Computed values

[DFT-LDA] HfCsBr₃ in P6₃/mmc: density of states within about 0.2 eV of the Fermi level = 0.526 states/eV per atom